Calculated properties

CsTlCu2Br3Cl (space group No. 1)
functional: DD-RSH-CAM+SOC
calculated electronic band gap: 5.0 eV

VMoSi3Ge (space group Cm), +4.5% biaxial strain in the (100) plane
functional: HSE06
calculated electronic band gap: 0.0 eV